Within LAK on r²SCAN geometries, a Ga atom (bonded to 4 O; 2.43 Å from the defect) at interstitial H (charge -1; as a hydroxyl; nearest metals Ga at 2.4 Å, Ga at 2.4 Å, In at 2.6 Å, In at 2.7 Å and In at 2.9 Å) in amorphous InGaZnO4 (cooled at 3 K/ps) (remark: such values missed their lab check; a learned potential made the glass; metals trap two of the electrons, and in HSE06 such forms are almost never as stable as charge +1) is found to have a C_Q (e²qQ/h) of ⁷¹Ga of 7.5 MHz.